DFT results

1. adsorbed SiCH₂CHCH₂ on Co/Si-terminated CoSi₂(110): rev-vdW-DF2 q<sub>Bader</sub>(ads) 0.13 e, ΔWF on adsorption, 1.21 nm² per adsorbate -0.66 eV, highest adsorbate normal-mode frequency (harmonic approximation) 3110 1/cm
2. CH2C(CH)OH adsorbed on Ir(111): rev-vdW-DF2 q<sub>Bader</sub>(ads) -0.21 e, ΔWF on adsorption, 1.03 nm² per adsorbate -0.58 eV, highest adsorbate normal-mode frequency (harmonic approximation) 3584 1/cm
3. NH(ads) on Mo(110): rev-vdW-DF2 q<sub>Bader</sub>(ads) -0.93 e, ΔWF on adsorption, 1.12 nm² per adsorbate -0.23 eV, highest adsorbate normal-mode frequency (harmonic approximation) 3360 1/cm
4. H<sub>2</sub> on fluorinated monoclinic HfO<sub>2</sub>(-111) with 18.3 F/nm², undissociated, 0.76 molecules/nm²: r2SCAN+rVV10 (remark: the surface is metastable, as it has a lower form) total Bader charge summed over the adsorbate atoms, net of nuclear charge 0.01 e, vacuum-level change caused by the adsorbate -0.05 eV
5. CCOH(ads) on Rh(211): rev-vdW-DF2 q<sub>Bader</sub>(ads) -0.45 e, ΔWF on adsorption, 1.07 nm² per adsorbate -0.12 eV, highest adsorbate normal-mode frequency (harmonic approximation) 3529 1/cm
6. Ru(CH3C(CH2)CC(CH2)CH3)(EtCp) adsorbed on Ru(10-11): rev-vdW-DF2 (remark: some starts fell apart, so it may be short-lived) q<sub>Bader</sub>(ads) -0.63 e, ΔWF on adsorption, 1.59 nm² per adsorbate -1.16 eV, highest adsorbate normal-mode frequency (harmonic approximation) 3145 1/cm
7. CHCCHCC adsorbed on Al/Ni-terminated NiAl(110): rev-vdW-DF2 q<sub>Bader</sub>(ads) -2.12 e, ΔWF on adsorption, 0.94 nm² per adsorbate -0.47 eV, highest adsorbate normal-mode frequency (harmonic approximation) 3018 1/cm
8. Si(nPr)(OMe)3 adsorbed on α-cristobalite SiO2(101) with 2.4 OSiMe3 and 2.4 OH per nm², undissociated, 0.61 molecules/nm²: r2SCAN+rVV10 (remark: distant slab atoms move, so it may depend on the cell's size; one of several forms of this termination) total Bader charge summed over the adsorbate atoms, net of nuclear charge 0.02 e, vacuum-level change caused by the adsorbate -0.27 eV